Calculated properties

Crystal, Symmetry, Case, Theory, Remark, Result
B occupying a lattice site of Si with additional H near the interface between a film of HfO2 and its Si(001) substrate, -, "0.0 Å into the amorphous HfO2 from interface 1, the upper (001) face of Si against HfO2", TASK, one site in one model; a metastable level in HSE06; the passivant doesn't stay bonded at the defect; the same calculation in HSE06 missed its lab check, transition level above valence band of Si (-1/-2) 0.08 eV
amorphous InGaZnO4 with 6.9 OH per nm², -, "reaction O-H* + SnBr4 → O-SnBr3* + HBr (first ligand exchange), 1.16 nm² cell", r²SCAN+rVV10, one patch of a glass that a learned potential made; other bonds change too, "highest occupied level of the slab (after the step, with any gaseous product gone, relative to vacuum) -6.83 eV; lowest unoccupied level of the slab (after the step, with any gaseous product gone, relative to vacuum) -5.09 eV; change in the cell's outward dipole (after the step, with any gaseous product gone, from the surface before the step) -0.74 e Å"
amorphous SiO_x (x = 1.75) in a supercell of composition Si40O70, -, "one N2 molecule, at one cell's lowest site, centred 3.23 Å from the nearest atom of the undisturbed glass, closest contact N to O 3.11 Å, at rest", r²SCAN+rVV10, the glass is a bond-switching model, Bader charge of the molecule -0.01 e; bond length in the molecule 1.112 Å; largest displacement of an atom of the glass 0.03 Å; strain energy of the glass 0.00 eV
the reactant complex of the gas-phase protolysis MoO(OH)2Cl2 + H2O → MoO(OH)3Cl + HCl, -, singlet, ωB97X-D3(BJ), -, Mo-Cl distance (bond that the reaction breaks) 2.33 Å; Mo-Cl Mayer bond order (bond that the reaction breaks) 0.99; H-O distance (bond that the reaction breaks) 0.97 Å; H-O Mayer bond order (bond that the reaction breaks) 0.96; Mo-O distance (bond that the reaction forms) 2.49 Å; Mo-O Mayer bond order (bond that the reaction forms) 0.27
solid Yb(C2H12B2N)2(thf)2 (C2H12B2N has SMILES [BH3-][N+]([BH3-])(C)C), -, "molecular crystal, space group P21/c, 4 formula units per primitive cell", rev-vdW-DF2, "the crystal's bond lengths may be wrong, to judge by measurements", density 1.480 g/cm³; lattice constant along the unique axis 20.875 Å
rutile SnO2, -, "lithium interstitial, charge +1, no free-carrier scattering, averaged over directions", r²SCAN + T-matrix and Boltzmann transport, this method missed its lab check on dopants that give free carriers; the defect's scattering is probably a little low, threshold defect concentration (lowering the lattice thermal conductivity at 300 K by 10%) 5.8e+19 cm⁻³; threshold defect concentration (lowering the lattice thermal conductivity at 300 K by 50%) 9.7e+20 cm⁻³
Ge4Se3S, P-1, "nitrogen incorporated on the selenium sublattice, an ordered alloy, on the 2i site with 3 Ge neighbours at a mean 2.56 Å", r²SCAN+rVV10, -, "distance from the N atom to its nearest neighbour, Ge (charge 0) 1.87 Å; displacement of the N atom from the lattice site (charge 0) 0.50 Å; distance from the N atom to its nearest neighbour, Ge (charge -1) 1.93 Å; displacement of the N atom from the lattice site (charge -1) 0.49 Å"
amorphous In-Ga-Zn-O (In:Ga:Zn = 2:1:2), -, "O atom (bonded to 1 In, 1 Ga and 2 Zn; 2.72 Å from the defect) at an O vacancy holding one H (charge -1; as H on metal; the missing O was bonded to 1 In, 1 Ga and 1 Zn; nearest metals Ga at 1.5 Å, Zn at 1.9 Å, In at 2.0 Å, Zn at 3.4 Å and Zn at 3.7 Å)", r2SCAN, "such values missed their lab check; a learned potential made the glass; it may ionize in a larger cell; metals trap two of the electrons, and in HSE06 such forms are almost never as stable as charge +1", quadrupole coupling C_Q of ¹⁷O -2.56 MHz; field-gradient asymmetry η 0.51